DFT results

When the reaction [C4H12NSi]* + Mo(PhEt)2 → [C4H12NSi]Mo(PhEt)* + PhEt (Mo(PhEt)2 = bis(ethylbenzene)molybdenum) at a full inhibitor layer of bis(dimethylamino)dimethylsilane (bound by SiMe2(NMe2)2 + H* → SiC4H12N* + C2H7N; 1.8 per nm²) on non-crystalline Al₂O₃ with 7.2 surface OH groups per square nanometer (1.11 nm² periodic slab, gas held at 10 Pa) is calculated with transition-state theory on HSE06-D3(BJ)//r²SCAN+rVV10 (remark: not checked against measurements; crowded by its periodic images; from a constrained structure, not a true saddle; one patch of a glass that a learned potential made; the slab has a lower form; with estimated vibrations), the Arrhenius activation energy of the reaction from the adsorbed state (250 °C) is 2.26 eV and the log10 of the rate constant of the reaction from the adsorbed state in s⁻¹ (250 °C) is -9.5.
We ran transition-state theory on optB88-vdW//r²SCAN+rVV10 on the reaction Hf(OiPr)4 → C12H27HfO4* + H* (by C-H scission; Hf(OiPr)4 = tetraisopropoxohafnium) at a full inhibitor layer of acetylacetone (enol) (bound by Hacac → C5H7O2* + ½ H2; 2.7 per nm²) on pristine W(110) (1.48 nm² periodic slab, gas held at 10 Pa) (remark: not checked against measurements; with estimated vibrations) and found that its Arrhenius activation energy of the reaction from the adsorbed state (250 °C) is 2.16 eV, its log10 of the rate constant of the reaction from the adsorbed state in s⁻¹ (250 °C) is -11.2, its log10 of the reverse rate constant in s⁻¹ (250 °C) is 7.1 and its log10 of the reaction probability per collision (250 °C) is -21.1.
We ran transition-state theory on rev-vdW-DF2//r²SCAN+rVV10 on the reaction MoF5* + H2 → MoHF4* + HF on methylated a-SiO₂ (SiOCH model, 2.8 Si-CH₃/nm², 1.4 OH/nm²) after the reaction O-H* + MoF₆ → O-MoF₅* + HF (1.45 nm² periodic slab, gas held at 10 Pa) (remark: not checked against measurements; one patch of a glass that a learned potential made; the slab may have a lower form) and found that its Arrhenius activation energy of the reaction from the adsorbed state (250 °C) is 1.60 eV, its log10 of the rate constant of the reaction from the adsorbed state in s⁻¹ (250 °C) is -5.8, its log10 of the reverse rate constant in s⁻¹ (250 °C) is 7.6, its Arrhenius activation energy of desorption of the gaseous product (250 °C) is 0.39 eV, its log10 of the rate constant of desorption of the gaseous product in s⁻¹ (250 °C) is 12.1 and its log10 of the reaction probability per collision (250 °C) is -18.0.
When the reaction N-H* + Hf(NMe2)4 → N-Hf(NMe2)3* + HNMe2 (Hf(NMe2)4 = tetrakis(dimethylamido)hafnium) at a full inhibitor layer of dichlorodimethylsilane (bound by SiMe2Cl2 + H* → SiC2H6Cl* + HCl; 2.6 per nm²), less one molecule per cell, on amorphous Si3N4 with 4.3 NH2 and 4.3 NH per nm² (1.16 nm² cell, gas at 10 Pa) is calculated with transition-state theory on r²SCAN+rVV10 (remark: not checked against measurements; its edge-sharing tetrahedra may be unusually reactive; one patch of a glass that a learned potential made; the slab has a lower form; with estimated vibrations), the Arrhenius activation energy of the reaction from the adsorbed state (250 °C) is 0.84 eV, the log10 of the prefactor of the reaction from the adsorbed state in s⁻¹ (250 °C) is 9.1, the log10 of the rate constant of the reaction from the adsorbed state in s⁻¹ (250 °C) is 1.0, the log10 of the reverse rate constant in s⁻¹ (250 °C) is 4.3 and the log10 of the reaction probability per collision (250 °C) is -10.6.
When the reaction MoCl5 → MoCl4* + Cl* at a full inhibitor layer of acetic acid (bound by AcOH → C2H3O2* + ½ H2; 7.6 per nm²) on pristine Ru(0001) (1.57 nm² periodic slab, gas held at 10 Pa) is calculated with transition-state theory on rev-vdW-DF2//r²SCAN+rVV10 (remark: not checked against measurements; each molecule is taken to wait as the bound ion; the adsorbed precursor is ionized, so this holds only at about one per cell; the inhibitors move aside, over an unknown barrier; with estimated vibrations), the Arrhenius activation energy of the reaction from the adsorbed state (400 °C) is 2.35 eV, the log10 of the rate constant of the reaction from the adsorbed state in s⁻¹ (400 °C) is -6.1 and the log10 of the forward rate per site in s⁻¹, ignoring the reverse reaction (400 °C) is -9.8.
We ran transition-state theory on r²SCAN+rVV10 on the reaction O-H* + SiMe3(NMe2) → O-SiMe3* + HNMe2 (SiMe3(NMe2) = (dimethylamino)trimethylsilane) on hydroxylated monoclinic HfO₂(-111) surface with 2.3 terminal and 2.3 bridging OH groups per nm² (1.31 nm² periodic slab, gas held at 10 Pa) (remark: this method missed its lab check on sticking probabilities; the adsorbed and transition states count from slightly different forms of the surface; the reference surface relaxed to a lower form) and found that its Arrhenius activation energy of the reaction from the adsorbed state (250 °C) is 0.83 eV, its log10 of the prefactor of the reaction from the adsorbed state in s⁻¹ (250 °C) is 12.7 and its log10 of the rate constant of the reaction from the adsorbed state in s⁻¹ (250 °C) is 4.7.